formula  case  theory  remark  result
Nb_5 supported on CH₃-passivated Si(111), every top-layer Si atom capped by a single CH₃  minimum-energy configuration found, non-reacted with the surface  rev-vdW-DF2  the same calculation in r2SCAN+rVV10 missed its lab check; may include a change of the surface itself; rests on an intact structure that is metastable against reacting with the surface; a cluster changed between flat and heaped in this method; the flat form isn't level  energy per atom relative to the bulk metal 3.00 eV; energy to split into adsorbed clusters of 3 and 2 atoms 5.63 eV
supported Mg_2 cluster on bare m-HfO₂(1̄11)  minimum-energy configuration found, non-reacted with the surface  rev-vdW-DF2  the same calculation in r2SCAN+rVV10 missed its lab check  energy per atom relative to the bulk metal 0.65 eV; binding energy per atom against free atoms (positive if bound) 0.72 eV